## trigonal Cu2TiAs2 (P-3m1, No. 164)
r2SCAN results
lowest optical phonon frequency at Γ (imaginary shown as negative): 96.23 cm⁻¹